Within B3LYP-D4/C-PCM, acid hydrolysis of the Si–N bond in the silicon nitride cluster model Si(NH2)3-NHSi(OH)3 by H3O⁺ in aqueous solution (microsolvated by 3 extra waters, 1 mol/L etchant, associative route) (remark: this method missed its lab check; probably overstates the barrier, as another protonated group would leave first; ωB97M-V's Si-N barriers are far below those from measured etch rates) is found to have a ΔG at 25 °C from the lower to the upper of the two points defining the ωB97M-V barrier of 62.6 kJ mol⁻¹. the aqueous oxidation of the Si-Si bond of Si(GeH3)2(OH)-SiH3 (a cluster model of SiGe) by peracetic acid (3 additional explicit water molecules, 1 M etchant, stepwise oxidation) was studied in B3LYP-D4/C-PCM (remark: this method missed its lab check), where its ΔG at 25 °C from the lower to the upper of the two points defining the ωB97M-V barrier equals 84.3 kJ mol⁻¹. Within B3LYP-D4/C-PCM, the aqueous cleavage of the Ge-H bond of Ge(SiH3)(OH)2-H (a cluster model of SiGe) by water (3 further explicit waters, in pure water, associative path) (remark: this method missed its lab check; ωB97M-V's barriers for Ge and SiGe are far above those from measured etch rates) is found to have a ΔG at 25 °C from the lower to the upper of the two points defining the ωB97M-V barrier of 140.2 kJ mol⁻¹. Within B3LYP-D4/C-PCM, the aqueous cleavage of the Si-O bond of Si(OH)F2-OSiH3 (a cluster model of SiO2) by water (helped by ethylenediamine) (3 further explicit waters, etchant at 1 mol/L, associative path) (remark: this method missed its lab check) is found to have a ΔG at 25 °C from the lower to the upper of the two points defining the ωB97M-V barrier of 36.7 kJ mol⁻¹. Within B3LYP-D4/C-PCM, the aqueous cleavage of the Si-H bond of SiH(SiH3)2-H (a cluster model of silicon) by HO2⁻ (keeping its O-O bond) (associative attack at 1 molar etchant, with 3 more water molecules included explicitly) (remark: this method missed its lab check) is found to have a ΔG at 25 °C from the lower to the upper of the two points defining the ωB97M-V barrier of 83.1 kJ mol⁻¹. Within B3LYP-D4/C-PCM, the splitting of the Si–Si bond of the Si model cluster SiH$_{3}$-SiH$_{3}$ on reaction with the OH⁻ anion under aqueous conditions (associative attack at 1 molar etchant, with 3 more water molecules included explicitly) (remark: this method missed its lab check) is found to have a ΔG at 25 °C from the lower to the upper of the two points defining the ωB97M-V barrier of 60.1 kJ mol⁻¹. Within B3LYP-D4/C-PCM, Si-Si bond cleavage in SiH$_{2}$(SiH$_{3}$)-SiH$_{3}$ (a cluster model of silicon) by H$_{2}$F$_{3}$⁻ in aqueous solution (associative attack at 1 molar etchant, with 3 more water molecules included explicitly) (remark: this method missed its lab check) is found to have a ΔG at 25 °C from the lower to the upper of the two points defining the ωB97M-V barrier of 119.5 kJ mol⁻¹. OH⁻ attack on an InCl$_{2}$(H$_{2}$O)-PH$_{2}$ cluster representing InP with In–P bond rupture in aqueous medium (microsolvated by 3 additional H2O, c(etchant) = 1 mol/L, bond hydrolysis) was studied in B3LYP-D4/C-PCM (remark: this method missed its lab check; the metal has fewer neighbors than in many solids, so may react far more easily than its film; the metal may hold too few waters; ωB97M-V's barriers on metals are below measured ones), where its ΔG at 25 °C from the lower to the upper of the two points defining the ωB97M-V barrier equals 99.8 kJ mol⁻¹. Within B3LYP-D4/C-PCM, the aqueous oxidation of the Si-H bond of Si-H on the dimer of a nine-atom cage cut from Si(100) and capped with H (a cluster model of silicon) by peracetic acid (oxidation in a single elementary step, 1 molar etchant, 3 more waters included explicitly) (remark: this method missed its lab check; B3LYP-D4 and ωB97M-V disagree, so the saddle may be misplaced) is found to have a ΔG at 25 °C from the lower to the upper of the two points defining the ωB97M-V barrier of 99.2 kJ mol⁻¹. Within B3LYP-D4/C-PCM, acid hydrolysis of the Si–N bond of Si(OH)$_{2}$-NH in the Si(OH)$_{2}$NH(SiH$_{2}$NH)$_{3}$ ring (silicon nitride cluster model) with H$_{3}$O⁺ in aqueous solution (associative attack at 1 molar etchant, with 3 more water molecules included explicitly) (remark: this method missed its lab check; ωB97M-V's Si-N barriers are far below those from measured etch rates) is found to have a ΔG at 25 °C from the lower to the upper of the two points defining the ωB97M-V barrier of 48.1 kJ mol⁻¹. Within B3LYP-D4/C-PCM, the attack of HCl in water that splits the Al–N bond of [Al(OH)$_{3}$–NH$_{2}$]⁻ (an anionic cluster modeling AlN in an alkaline environment) (3 extra explicit H2O, [preassociated etchant] = 1 M, via initial coordination of the entering group to the metal) (remark: this method missed its lab check; the metal has fewer neighbors than in many solids, so may react far more easily than its film; the metal may hold too few waters; ωB97M-V's barriers on metals are below measured ones) is found to have a ΔG at 25 °C from the lower to the upper of the two points defining the ωB97M-V barrier of 48.4 kJ mol⁻¹. Within B3LYP-D4/C-PCM, cleavage of the Si–C bond in SiF$_{3}$-CH$_{3}$, a molecular model of low-k organosilicate glass, by aqueous H$_{3}$PO$_{4}$ (associative attack at 1 molar etchant, with 3 more water molecules included explicitly) (remark: this method missed its lab check) is found to have a ΔG at 25 °C from the lower to the upper of the two points defining the ωB97M-V barrier of 165.2 kJ mol⁻¹. the aqueous cleavage of the Si-N bond of Si(OH)3-N(SiH3)2 (a cluster model of silicon nitride) by HO2⁻ (keeping its O-O bond) (3 further explicit waters, etchant at 1 mol/L, associative path) was studied in B3LYP-D4/C-PCM (remark: this method missed its lab check; ωB97M-V's Si-N barriers are far below those from measured etch rates), where its ΔG at 25 °C from the lower to the upper of the two points defining the ωB97M-V barrier equals 80.6 kJ mol⁻¹. Within B3LYP-D4/C-PCM, the aqueous cleavage of the Si-As bond of Si(OH)3-AsH2 (a cluster model of arsenic-doped silicon) by HF2⁻ (associative attack at 1 molar etchant, with 3 more water molecules included explicitly) (remark: this method missed its lab check) is found to have a ΔG at 25 °C from the lower to the upper of the two points defining the ωB97M-V barrier of 62.0 kJ mol⁻¹. Within B3LYP-D4/C-PCM, Ge-Ge bond breaking by HCl in aqueous germanium etching (cluster model Ge(GeH$_{3}$)(OH)$_{2}$-GeH$_{3}$) (with 3 extra waters treated explicitly, 1 mol L⁻¹ preassembled etchant, direct pathway involving no adduct) (remark: this method missed its lab check; ωB97M-V's barriers for Ge and SiGe are far above those from measured etch rates) is found to have a ΔG at 25 °C from the lower to the upper of the two points defining the ωB97M-V barrier of 134.9 kJ mol⁻¹. the aqueous cleavage of the Si-O bond of Si(OH)3-OSO2OH (a cluster model of SiO2 in sulfuric acid) by acid hydrolysis with H3O⁺ (associative attack at 1 molar etchant, with 3 more water molecules included explicitly) was studied in B3LYP-D4/C-PCM (remark: this method missed its lab check; probably too high, as the hydronium must stay beside the bond), where its ΔG at 25 °C from the lower to the upper of the two points defining the ωB97M-V barrier equals 24.2 kJ mol⁻¹. aqueous Nb–N bond cleavage by H2O2 (O–O bond intact) in the NbO(OH)2-NHNbO(OH)2 cluster model of an oxidized niobium nitride surface (microsolvated by 3 extra waters, 1 mol/L etchant, metal binds the entering ligand first) was studied in B3LYP-D4/C-PCM (remark: this method missed its lab check; rough, as its top isn't a saddle; the metal has fewer neighbors than in many solids, so may react far more easily than its film; the metal may hold too few waters; ωB97M-V's barriers on metals are below measured ones; forms with a further bridge, which can be much lower, were left out), where its ΔG at 25 °C from the lower to the upper of the two points defining the ωB97M-V barrier equals 20.4 kJ mol⁻¹. Within B3LYP-D4/C-PCM, In–Sb bond cleavage in InCl$_{2}$(H$_{2}$O)-SbH$_{2}$ (a cluster model of InSb) by HF in aqueous solution (extra explicit waters: 3, etchant: 1 M, path: new group binds to the metal first) (remark: this method missed its lab check; the metal has fewer neighbors than in many solids, so may react far more easily than its film; the metal may hold too few waters; ωB97M-V's barriers on metals are below measured ones) is found to have a ΔG at 25 °C from the lower to the upper of the two points defining the ωB97M-V barrier of 96.4 kJ mol⁻¹. Within B3LYP-D4/C-PCM, the aqueous cleavage of the Sn-O bond of Sn(OH)3-OSn(OH)2CH3 (a cluster model of a tin-oxo resist) by H3PO4 (3 further explicit waters, etchant at 1 mol/L, a path on which the metal first binds the new group) (remark: this method missed its lab check; rough, as its top isn't a saddle; the metal has fewer neighbors than in many solids, so may react far more easily than its film; the metal may hold too few waters; ωB97M-V's barriers on metals are below measured ones; forms with a further bridge, which can be much lower, were left out) is found to have a ΔG at 25 °C from the lower to the upper of the two points defining the ωB97M-V barrier of 49.7 kJ mol⁻¹. Si(CH$_{3}$)$_{2}$F–OSiH$_{3}$ + OH⁻(aq) (Si–O cleavage, low-k SiCOH cluster model) (associative attack at 1 molar etchant, with 3 more water molecules included explicitly) was studied in B3LYP-D4/C-PCM (remark: this method missed its lab check), where its ΔG at 25 °C from the lower to the upper of the two points defining the ωB97M-V barrier equals 57.4 kJ mol⁻¹. Within B3LYP-D4/C-PCM, the oxidation of the Ge–Si bond in the SiGe cluster model GeH$_{3}$-SiH$_{3}$ by HO$_{2}$⁻ in water (3 additional explicit water molecules, 1 M etchant, stepwise oxidation) (remark: this method missed its lab check; ωB97M-V's barriers for Ge and SiGe are far above those from measured etch rates) is found to have a ΔG at 25 °C from the lower to the upper of the two points defining the ωB97M-V barrier of 53.6 kJ mol⁻¹. Within B3LYP-D4/C-PCM, the aqueous cleavage of the Ge-N bond of Ge(OH)3-NHGeH3 (a cluster model of germanium oxynitride) by OH⁻ (associative attack at 1 molar etchant, with 3 more water molecules included explicitly) (remark: this method missed its lab check) is found to have a ΔG at 25 °C from the lower to the upper of the two points defining the ωB97M-V barrier of 34.4 kJ mol⁻¹. the aqueous cleavage of the Si-N bond of Si(NH2)3-N(CH3)2 (a cluster model of SiCN) by HF (3 further explicit waters, etchant at 1 mol/L, associative path) was studied in B3LYP-D4/C-PCM (remark: this method missed its lab check; ωB97M-V's Si-N barriers are far below those from measured etch rates), where its ΔG at 25 °C from the lower to the upper of the two points defining the ωB97M-V barrier equals 37.3 kJ mol⁻¹. Si-Cl cleavage in Si(SiH$_{3}$)$_{3}$-Cl by F⁻ (halogen-etched Si cluster model, aqueous) (associative attack at 1 molar etchant, with 4 more water molecules included explicitly) was studied in B3LYP-D4/C-PCM (remark: this method missed its lab check; rough, as its top isn't a saddle), where its ΔG at 25 °C from the lower to the upper of the two points defining the ωB97M-V barrier equals 33.5 kJ mol⁻¹. Within B3LYP-D4/C-PCM, the wet-etch step in which HCl in water breaks the Ge-F bond of Ge(OH)$_{3}$-F (associative reaction path, 1 M etchant as a preformed complex, 3 added explicit waters) (remark: this method missed its lab check) is found to have a ΔG at 25 °C from the lower to the upper of the two points defining the ωB97M-V barrier of 21.4 kJ mol⁻¹. Within B3LYP-D4/C-PCM, Si-H bond breaking by aqueous HF$_{2}$⁻ etchant on silicon (SiH(SiH$_{3}$)$_{2}$-H cluster model) (associative attack at 1 molar etchant, with 2 more water molecules included explicitly) (remark: this method missed its lab check) is found to have a ΔG at 25 °C from the lower to the upper of the two points defining the ωB97M-V barrier of 94.2 kJ mol⁻¹. the aqueous cleavage of the Si-O bond of Si(OH)-O at a corner of the cage Si4O6, whose other corners bear H (a cluster model of SiO2) by HF (3 further explicit waters, etchant at 1 mol/L, associative path) was studied in B3LYP-D4/C-PCM (remark: this method missed its lab check), where its ΔG at 25 °C from the lower to the upper of the two points defining the ωB97M-V barrier equals 35.4 kJ mol⁻¹. the silicon wet-etch step in which aqueous H$_{3}$PO$_{4}$ breaks the Si-O bond of the model cluster Si(SiH$_{3}$)$_{3}$-OH (direct mechanism with no adduct intermediate, 3 additional explicit waters, etchant concentration 1 mol/L) was studied in B3LYP-D4/C-PCM (remark: this method missed its lab check), where its ΔG at 25 °C from the lower to the upper of the two points defining the ωB97M-V barrier equals 64.3 kJ mol⁻¹. the aqueous cleavage of the Si-O bond of SiF2-O in the ring SiF2O(SiH2O)3 (a cluster model of SiO2) by HF with H3O⁺ (associative reaction path, 1 M etchant as a preformed complex, 3 added explicit waters) was studied in B3LYP-D4/C-PCM (remark: this method missed its lab check), where its ΔG at 25 °C from the lower to the upper of the two points defining the ωB97M-V barrier equals 58.0 kJ mol⁻¹. the aqueous cleavage of the As-O bond of As(OH)2-OAs(OH)2 (a cluster model of the native oxide of a III-V compound of As) by water (neat H₂O, associative path, 3 added explicit H₂O) was studied in B3LYP-D4/C-PCM (remark: this method missed its lab check), where its ΔG at 25 °C from the lower to the upper of the two points defining the ωB97M-V barrier equals 64.0 kJ mol⁻¹. the aqueous acid etch step on an oxidized Zr nitride surface (cluster Zr(OH)$_{3}$-NHZr(OH)$_{3}$, Zr-N bond hydrolyzed with H$_{3}$O⁺) (microsolvated by 3 additional H2O, c(etchant) = 1 mol/L, bond hydrolysis) was studied in B3LYP-D4/C-PCM (remark: this method missed its lab check; rough, as its top isn't a saddle; the metal has fewer neighbors than in many solids, so may react far more easily than its film; the metal may hold too few waters; ωB97M-V's barriers on metals are below measured ones; forms with a further bridge, which can be much lower, were left out), where its ΔG at 25 °C from the lower to the upper of the two points defining the ωB97M-V barrier equals 47.9 kJ mol⁻¹. HCl-induced aluminum–oxygen bond cleavage in [Al(OH)$_{3}$–OSi(OH)$_{3}$]⁻ (a molecular model of aluminum silicate) in aqueous medium (3 extra explicit H2O, [preassociated etchant] = 1 M, via initial coordination of the entering group to the metal) was studied in B3LYP-D4/C-PCM (remark: this method missed its lab check; the metal has fewer neighbors than in many solids, so may react far more easily than its film; the metal may hold too few waters; ωB97M-V's barriers on metals are below measured ones; forms with a further bridge, which can be much lower, were left out), where its ΔG at 25 °C from the lower to the upper of the two points defining the ωB97M-V barrier equals 58.0 kJ mol⁻¹.